DFT results

L12 AlNi<sub>3</sub>, -0.8% uniaxial strain along [111]
functional: vdW-DF2
computed band gap: 0.00 eV
measured: unstrained AlNi3 (Cu3Au type, Pm-3m): band gap 0 eV (a metal, no gap)

wurtzite-derived BeN<sub>2</sub>Si, -1.5% biaxial strain in the (010) plane, other dimensions held
functional: TASK
computed band gap: 6.54 eV

Mg-Rh-Pd-Ag compound Mg<sub>4</sub>RhPd<sub>2</sub>Ag (No. 166), -1.5% biaxial strain in the (11-20) plane
functional: DFT-PBEsol
computed band gap: 0.00 eV

C<sub>10</sub>H<sub>6</sub>Cl<sub>2</sub>N<sub>2</sub>O<sub>4</sub> (No. 2), -2% biaxial strain in the (001) plane
functional: rVV10
computed band gap: 1.21 eV

Y6UO12 (R-3)
functional: r²SCANh
computed band gap: 3.16 eV

calcium zirconium oxide Ca<sub>4</sub>Zr<sub>3</sub>O<sub>10</sub> (No. 139), on the lattice of Sr4Zr3O10
functional: RS-DDH
computed band gap: 5.54 eV

potassium sodium manganese chloride KNaMnCl<sub>6</sub> (No. 149)
functional: HISS
computed band gap: 2.86 eV

magnesium lead tin sulfide MgPb<sub>3</sub>Sn<sub>2</sub>S<sub>6</sub> (No. 156), -0.5% biaxial strain in the (0001) plane
functional: PBE0
computed band gap: 0.78 eV

Fr3KBr4 (Cmmm)
functional: hybrid DFT (HSE06)
computed band gap: 4.92 eV

Mn-Fe-Co-Pt compound MnFe<sub>3</sub>Co<sub>2</sub>Pt<sub>4</sub> (No. 25), on the lattice of MnFe3Co2Ni4
functional: HSE03
computed band gap: 0.00 eV

Ni-Ag-In-Bi compound Ni<sub>3</sub>AgIn<sub>2</sub>Bi (No. 8)
functional: optPBE-vdW
computed band gap: 0.00 eV

Cl<sub>10</sub>H<sub>6</sub>Pb<sub>4</sub>Si<sub>4</sub> (No. 2), -1.2% uniaxial strain along [100]
functional: HSE06+D3(BJ)
computed band gap: 3.01 eV